DFT results

formula; symmetry; functional; remark; result; experiment
orthorhombic ScCdRbTe₃; Cmcm, No. 63; r2SCAN+rVV10; -; bulk modulus B 24 GPa; -
tetragonal Ba₂O; P4/nmm, No. 129; r2SCAN, for the best-conducting or the mean polarisation; -; lowest plasmon energy ħω_p (highest-conductivity or averaged polarization) 2.94 eV; -
hexagonal ordered Ga₀.₅Al₀.₅Te; P6̄m2, No. 187; at 0 K, r2SCAN; -; "maximum rij^S 2.23 pm/V; maximum clamped EO figure of merit n³r/εr (εr in the field direction) 5.03 pm/V; clamped Pockels figure of merit n³r maximised over direction 52.1 pm/V"; -
orthorhombic Ni₄Sc₃Ge₄; Immm, No. 71; isotropic Eliashberg theory in r2SCAN; -; isotropic Migdal–Eliashberg critical temperature 0.0 K; -
monoclinic SnZnCu₂TeSe₃; Cm, No. 8; r2SCAN; without scattering by electrons; "aa component of the lattice thermal conductivity tensor at 300 K (BTE with r2SCAN force constants) 6.78 W/(m K); BTE-calculated b-direction phonon thermal conductivity κph at 300 K in r2SCAN 6.43 W/(m K); c-axis lattice thermal conductivity at 300 K from the Boltzmann transport equation with r2SCAN 6.31 W/(m K); isotopically pure average lattice thermal conductivity at 300 K (r2SCAN, BTE) 6.47 W/(m K); highest principal lattice thermal conductivity (LTC) at 300 K from an r2SCAN phonon BTE calculation 6.78 W/(m K)"; -
hexagonal RhMg₂Ge; P6₃/mmc, No. 194; r2SCAN; -; magnetic moment per atom 0.00 μ_B/atom; -
orthorhombic ordered Mg₀.₂Zn₀.₈O; Cmc2₁, No. 36; DD-r2SCANH with spin-orbit coupling; -; computed band-gap energy 4.09 eV; Mg0.2Zn0.8O (alloy, wurtzite, P63mc): optical gap = 3.75 eV (film, 300 K, nominal composition, Mg fraction 0.1725 by EDX, Tauc plot of absorption)
Hf3WN6; Cmc21; r2SCAN; -; "aa component of the lattice thermal conductivity tensor at 300 K (BTE with r2SCAN force constants) 6.47 W/(m K); BTE-calculated b-direction phonon thermal conductivity κph at 300 K in r2SCAN 4.13 W/(m K); c-axis lattice thermal conductivity at 300 K from the Boltzmann transport equation with r2SCAN 7.20 W/(m K); mean free path above which phonons carry half of the heat at 300 K (Boltzmann transport, r²SCAN) 40.2 nm; isotopically pure average lattice thermal conductivity at 300 K (r2SCAN, BTE) 5.95 W/(m K); τ_4ph⁻¹/τ_tot⁻¹ for heat-carrying modes (r2SCAN-BTE, T = 300 K) 4.2 %"; -